Simulation summary

In$_2$Al$_4$N$_3$Sb$_3$ (P3m1) by DFT (LDA) (remark: doubtful: it includes the strain energy of another functional's geometry) => formation energy -0.1 eV per atom
KRhSe2 (R3m) by rev-vdW-DF2 => mean electron effective mass 0.33 electron masses
CsLaTe$_2$O$_8$ (P$\bar{3}$m1) by DFT-r2SCAN => density 3.917 g/cm³, mean distance to the nearest neighbour 1.984 Å, lattice constant a 6.148 Å, lattice constant c 8.482 Å, mean distance from the Te site to its 4 nearest neighbours 1.816 Å
Pb$_3$CdTe$_4$ (Pmmm), -2% (001) biaxial strain by DFT-r2SCAN => lattice constant a 4.437 Å, lattice constant b 6.346 Å, lattice constant c 9.188 Å, density 7.987 g/cm³, mean distance to the nearest neighbour 3.137 Å, shortest distance from Cd to its first shell of neighbours 3.076 Å
dicobalt silicide (Co$_2$Si) (Fm$\bar{3}$m) by DFT-r2SCAN => net magnetic moment 0.3 μB per atom
ScSeF (P6$_3$/mmc) by DFT (LDA) (remark: without LO-TO splitting) => highest zone-center phonon frequency 386 cm⁻¹
Cd$_5$ZnS$_2$Te$_4$ (P3m1) by PET-OMAD-S (machine-learned potential) => formation energy -0.4 eV per atom
V$_2$Ni (Fmmm), +1% (010) biaxial strain by DFT-r2SCAN => lattice constant b 3.794 Å, lattice constant c 11.82 Å, density 7.270 g/cm³, mean distance to the nearest neighbour 2.505 Å, shortest distance from V to its first shell of neighbours 2.505 Å, longest distance from V to its first shell of neighbours 2.831 Å
FeRu$_3$Pt$_4$ (I4/mmm) by DFT-r2SCAN (remark: not the ground state) => computed band gap 0.0 eV
InZr4Cu (P4/mmm) by DFT-r2SCAN => volume 21 Å³ per atom
Ga$_7$AlN$_5$As$_3$ (P3m1) by SevenNet-0 (machine-learned potential) => lowest optical phonon at the zone centre (negative if imaginary) 57.81 cm⁻¹
Ga$_2$Al$_2$NSb$_3$ (Cm) by DFT-r2SCAN => lowest optical phonon at the zone centre (negative if imaginary) -71.06 cm⁻¹
TaAu3 (P63/mmc) by DFT-PBEsol => density of states within about 0.2 eV of the Fermi level 0.779 states/eV per atom
CsKZn$_2$P$_2$ (P$\bar{3}$m1) by DFT-r2SCAN => mean electron effective mass 0.44 electron masses
TiTaGaC (P$\bar{3}$m1), +1.5% (0001) biaxial strain by DFT-PBEsol => lowest optical phonon at the zone centre (negative if imaginary) 77.76 cm⁻¹
Zr2Nb2SnGe (Cmcm) by DFT-PBEsol => transverse speed of sound in a polycrystal 2.622 km/s, elastic Debye temperature 325.7 K
KHCl$_2$ (R$\bar{3}$m) by BEEF-vdW (remark: without LO-TO splitting) => highest zone-center phonon frequency 768 cm⁻¹
Au$_2$AgIn$_2$Sn (P$\bar{4}$m2), -2.25% (001) biaxial strain by DFT-HSE06 => volume 23 Å³ per atom
K4InI3Br2 (C2/m), +1% uniaxial strain along [010] by SevenNet-l3i5+D3(BJ) (machine-learned potential) => energy relative to the unstrained cell 0.405 meV/atom, uniaxial stress, positive in tension 0.320 GPa
ScAl2N3 (I-4m2) by DFT-PBEsol (remark: doubtful) => hole mass (harmonic mean over directions) 1.764 m_e
CuPt-ordered Ga2PAs (R3m) by DFT-HSE06 => computed band gap 1.9 eV [measured: GaP0.5As0.5 (alloy, F-43m): band gap = 2.05 eV]
zinc-blende SiGe, +1.5% shear deformation between [001] and [110] by DFT-PBEsol => energy relative to the unstrained cell 1.040 meV/atom, shear stress 1.047 GPa
PdSi2 (Fm-3m) by DFT (LDA) (remark: without LO-TO splitting) => highest zone-center phonon frequency 275 cm⁻¹
CrPt2Pd (P4/mmm) by vdW-DF-cx => net magnetic moment 0.7 μB per atom
HfAuIn (F-43m) by DFT-r2SCAN (remark: without LO-TO splitting) => highest zone-center phonon frequency 161 cm⁻¹
NaLiMg2I6 (Cm) by DFT-PBEsol => transverse speed of sound in a polycrystal 1.168 km/s, elastic Debye temperature 117.8 K
Ta$_2$WB$_6$ (R$\bar{3}$m) by PET-OMAD-S (machine-learned potential) => shear modulus (Hill average) 170.1 GPa, Young's modulus (Hill average) 423.4 GPa, highest zone-centre vibration of the computed cell 837.8 cm⁻¹, Poisson's ratio (Hill average) 0.244, longitudinal speed of sound in a polycrystal 6.309 km/s, transverse speed of sound in a polycrystal 3.668 km/s
CoPt$_2$NiSi$_2$ (R3m), +0.75% (0001) biaxial strain by SCAN+rVV10 => volume 13 Å³ per atom
LaZnAl (Imm2), (001) biaxial strain, ε$_∥$ = +2%, ε$_⊥$ = 0 by TM => density of states within about 0.2 eV of the Fermi level 0.535 states/eV per atom
Sc$_3$Zr$_2$TiCo$_6$ (Cmmm), -2.4% (001) biaxial strain by DFT-r2SCAN (remark: doubtful) => density of states within about 0.4 eV of the Fermi level 0.410 states/eV per atom, spin polarisation near the Fermi level 50.20 %, largest spin moment on one atom 1.220 μB, energy relative to the unstrained cell 15.01 meV/atom, mean in-plane stress, positive in tension -6.740 GPa
Ru$_4$RhAl (P$\bar{6}$m2) by DFT-PBEsol => resistivity times mean free path, ρλ (in the basal plane) 5.196 10⁻¹⁶ Ω m², resistivity times mean free path, ρλ (along c) 17.71 10⁻¹⁶ Ω m², Poisson's ratio (Hill average) 0.277, longitudinal speed of sound in a polycrystal 6.639 km/s, transverse speed of sound in a polycrystal 3.685 km/s, elastic Debye temperature 513.8 K
Al$_7$NAs$_6$ (R3) by evGW0@PBEsol => computed smallest direct gap 2.130 eV